Simulation summary

compound  symmetry  method  remark  energy of mixing from Tl2HgSnS4 and Tl2ZnSnS4 in the C2 structure [meV/atom]
monoclinic ordered Tl2Zn0.5Hg0.5SnS4  P2, #3  SCAN+rVV10  doubtful: it includes the strain energy of another functional's geometry  17.54